DFT results

ZrMoTiSe3Te3 (space group Cm)
functional: DFT (LDA)
remark: doubtful: it includes the strain energy of another functional's geometry
excess enthalpy over a mechanical mixture of Cm Mo2TiSe3Te3 and Cm Zr2TiSe3Te3: 74.29 meV per atom